DFT results

PBEsol+SOC run on Ir2RhMg [Imm2] finished: median phonon energy weighted by contribution to the resistivity at 77 K = 16 meV
r²SCAN run on rock-salt BiY finished: median phonon energy weighted by contribution to the resistivity at 77 K = 17 meV